Calculated properties

Compound & Symmetry & Case & Theory & Result \\
\hline
Ba2SrUO6 & P21/c & - & r2SCAN & ρ 6.63 g/cc; formation energy with respect to competing phases -31 meV/atom; atomization energy per atom 6.18 eV atom⁻¹ \\
(101)-oriented AgCuMgSiTe$_4$ surface & I$\bar{4}$ & - & r2SCAN+rVV10 & E$_{surf}$ 0.47 J m-2 \\
Li$_3$Zn$_2$SbO$_6$ & C2/m & temperature: 300 & Boltzmann equation in PET-MAD, on a structure that the potential relaxed and DFT didn't & average phonon broadening relative to mode frequency at room temperature from the BTE with a machine-learning force field 8.45 % \\
Cs$_2$PbO$_2$ & P$\bar{1}$ & - & r2SCAN+rVV10 & enthalpy of formation -1.43 eV atom⁻¹ \\
alpha-CdSO4 & Pmn21 & (011) surface & r2SCAN+rVV10 & E$_{surf}$ 0.50 J m-2 \\
ikunolite (Bi4S3) & R-3m & (0001) surface & r2SCAN+D4 & E$_{surf}$ 0.16 J m-2 \\
ThNF & R$\bar{3}$m & - & r2SCAN & bulk modulus K 147 GPa \\
CoZn$_4$ & I4/m & - & r2SCAN & net magnetization 0.20 Bohr magnetons per atom \\